SrNi2Sb2 [I4/mmm] by DFT (r2SCAN) (remark: has imaginary modes) → largest imaginary phonon frequency -52 cm⁻¹, phonon cutoff frequency 212 cm⁻¹
BaCaMnS3 [Cmcm] by r2SCAN+rVV10 (remark: has imaginary modes) → largest imaginary phonon frequency -26 cm⁻¹, phonon cutoff frequency 345 cm⁻¹, frequency of the uppermost LO branch as q → 0 345 cm⁻¹